DFT results

PbMgCd2Zn2Se6 (space group #8) was studied in evGW0@r2SCAN, where its calculated energy band gap equals 2.5 eV. Within HSE06, VFeSb (space group #194) (+3% uniaxial strain along [1-100], other dimensions held) is found to have a calculated energy band gap of 0.0 eV. Within r2SCAN, HfTiAu2 (space group P4mm) (-2.25% biaxial strain in the (001) plane, other dimensions held) is found to have a calculated energy band gap of 0.0 eV. Within HSEsol, ordered Zr0.25Hf0.75N (space group #139) (on the lattice of ZrTi3N4) is found to have a calculated energy band gap of 0.0 eV.